First-principles data

## Y$_{2}$AuAl (space group P4/mmm)
r²SCAN results
volume per atom: 23 A^3/atom

## YMg$_{2}$Sb$_{2}$ (space group P$\bar{3}$m1)
r2SCAN+rVV10 results
reflectance at 450 nm: 34 %
reflectance at 550 nm: 38 %
reflectance at 633 nm: 31 %
reflectance at 650 nm: 29 %